First-principles data

With DFT-r2SCAN, we obtain for Mg3In2Bi in P4/mmm a Mg–In nearest-neighbor distance of 3.14 Å and a Mg–Bi nearest-neighbor distance of 3.33 Å.

Calculations on monoclinic Ir3Rh5Co2 in C2/m, no. 12 with DFT-r2SCAN yield a Co–Rh nearest-neighbor distance of 2.63 Å, a Rh–Ir nearest-neighbor distance of 2.63 Å and a NN Ir–Ir separation of 2.68 Å.

Calculations on Ru2ZrAl in P4/mmm with DFT-r2SCAN yield a Ru–Al nearest-neighbor distance of 2.66 Å and a Ru–Zr nearest-neighbor distance of 2.77 Å.

Calculations on orthorhombic IrNiMg4La2 in Amm2, no. 38 with DFT-r2SCAN yield a Mg–Ni nearest-neighbor distance of 2.74 Å, a Mg–Ir nearest-neighbor distance of 2.75 Å, a La–Ni nearest-neighbor distance of 2.94 Å and a La–Ir nearest-neighbor distance of 2.97 Å.

Calculations on monoclinic Al12PdMg16 in Cm, no. 8 with DFT-r2SCAN yield a Pd–Al nearest-neighbor distance of 2.60 Å, a NN Al–Al separation of 2.64 Å, a Mg–Pd nearest-neighbor distance of 2.79 Å, a Mg–Al nearest-neighbor distance of 2.83 Å and a NN Mg–Mg separation of 2.97 Å.

Calculations on AgCuNi2F8 in Cmmm with r²SCAN+U yield a Cu–F nearest-neighbor distance of 1.92 Å, a Ni–F nearest-neighbor distance of 1.98 Å and an Ag–F nearest-neighbor distance of 2.17 Å.

With DFT-r2SCAN, we obtain for BaCa2WN4 in Pbca a W–N nearest-neighbor distance of 1.86 Å, a Ca–N nearest-neighbor distance of 2.35 Å and a Ba–N nearest-neighbor distance of 2.72 Å.

Calculations on Ba7SrPt3 in Cm with r²SCAN+rVV10 yield a Sr–Pt nearest-neighbor distance of 3.04 Å and a Ba–Pt nearest-neighbor distance of 3.07 Å.

With DFT-r2SCAN, we obtain for orthorhombic Al3Cu2Hf2 in Cmcm, no. 63 a NN Cu–Cu separation of 2.49 Å, a Cu–Al nearest-neighbor distance of 2.51 Å, a Hf–Cu nearest-neighbor distance of 2.78 Å and a Hf–Al nearest-neighbor distance of 2.83 Å.

Calculations on tetragonal Mn2HoSi2 in I4/mmm, no. 139 with DFT-r2SCAN yield a Mn–Si nearest-neighbor distance of 2.38 Å and a Ho–Si nearest-neighbor distance of 2.99 Å.

With DFT-r2SCAN, we obtain for orthorhombic InCu6Ge in Pmm2, no. 25 a NN Cu–Cu separation of 2.54 Å, a Cu–Ge nearest-neighbor distance of 2.59 Å and a Cu–In nearest-neighbor distance of 2.67 Å.

Calculations on monoclinic RhAgF6 in P2_1/c, no. 14 with DFT-r2SCAN yield a Rh–F nearest-neighbor distance of 1.88 Å and an Ag–F nearest-neighbor distance of 2.16 Å.

Calculations on orthorhombic C10H6Br2 in Pnma, no. 62 with r²SCAN+rVV10 yield a C–H nearest-neighbor distance of 1.08 Å, a NN C–C separation of 1.38 Å and a C–Br nearest-neighbor distance of 1.88 Å.

Calculations on monoclinic PtIBr3 in Cc, no. 9 with r²SCAN+rVV10 yield a Pt–Br nearest-neighbor distance of 2.45 Å and a Pt–I nearest-neighbor distance of 2.63 Å.

With DFT-r2SCAN, we obtain for tetragonal Ga4Au3Sr2Ge in P-4m2, no. 115 an Au–Ga nearest-neighbor distance of 2.56 Å, a Ga–Ge nearest-neighbor distance of 2.65 Å and a Sr–Ga nearest-neighbor distance of 3.40 Å.

With r²SCAN+rVV10, we obtain for tetragonal PdCs2H2 in I4/mmm, no. 139 a Pd–H nearest-neighbor distance of 1.69 Å and a Cs–H nearest-neighbor distance of 3.07 Å.